First-principles data

| formula | case | method | remark | length of the breaking C-H bond in the transition state [Å] | ν‡ (magnitude of the imaginary frequency, fixed slab) [cm-1] | total net Bader charge of the adsorbed species in the TS geometry [e] | zero-point energy correction to the forward activation energy [eV] |
|---|---|---|---|---|---|---|---|
| CH3CH2CHC* → CH3CHCHC* + H* step on the (101) face of Al/Cu-terminated θ-CuAl2 | - | rev-vdW-DF2 | - | 1.82 | 558 | -1.94 | -0.20 |
| loss of one H atom from adsorbed CH3CH(CH3)OH to the Rh(111) surface, leaving CH3C(CH3)OH* and H*, at a chlorine precoverage of 6.0 atoms per nm² | 1.01 nm² cell | rev-vdW-DF2 | the barrier may be too high, as the path starts above the reactants' lowest state; the barrier may be too low, as DFT didn't follow the whole path | 1.68 | 682 | 0.28 | -0.20 |
| reaction Ir(C2H4)2(Cp)* → Ir(cyclo[CCHCHCHCH])(C2H4)2* + H* on Ir(211) precovered with 7.7 O per nm² | 1.82 nm² cell | rev-vdW-DF2 | - | 1.45 | 771 | 1.16 | -0.13 |